a PtSi/AlN(0001) stack was studied in r2SCAN with HSE06 band edges (remark: this method failed its lab check), where its Schottky barrier to the conduction band equals 3.09 eV and its Schottky barrier to the valence band equals 2.52 eV.
Within r2SCAN+rVV10, a film of cubic YMg(100) on orthorhombic SrBi2Ta2O9(100) is found to have a shortest film–substrate distance of 1.90 Å and an interfacial dipole energy of -2.03 eV.
Within r2SCAN with HSE06's opening, a-SiO2/largely crystalline HfO2 with a dipole layer of mixed oxide, 50% Tl plus 50% Y (remark: a learned potential made the glass) is found to have a theoretical slab Eg of 4.160 eV.
hexagonal MnBi(10-10)/cubic Si(110) was studied in r2SCAN+rVV10 with HSE06 band edges (remark: this method failed a lab check: a barrier's change between two metals on one substrate), where its Schottky barrier to the conduction band equals 0.51 eV and its Schottky barrier to the valence band equals 0.61 eV.
Within r2SCAN meta-GGA, the Ti host with Cr solute at T = 450 K is found to have a GB segregation free energy of -0.102 eV, a solute segregation energy at the strongest trapping site of -0.340 eV and a change in crystal volume due to one solute atom of -1.999 Å^3.
Within r2SCAN+rVV10, a film of rhombohedral InF3(10-14) on cubic Y2O3(110) is found to have a W_sep of 2.65 J/m², a shortest film–substrate distance of 2.08 Å and an interfacial dipole energy of 3.37 eV.
a PbTiO3/LaScO3 heterostructure, pseudomorphic on NdScO3(001) was studied in a dielectric-dependent hybrid+SOC (remark: this method failed a lab check: barrier for electrons), where its ΔEc (LaScO3 relative to PbTiO3) equals 2.720 eV.
Within r2SCAN+rVV10 with HSE06 band edges, B2 NdHg(110)/tetragonal MgF2(110) (remark: this method failed a lab check: a barrier's change between two metals on one substrate; 4f levels left out) is found to have a Schottky barrier to the conduction band of 2.04 eV and a Schottky barrier to the valence band of 7.59 eV.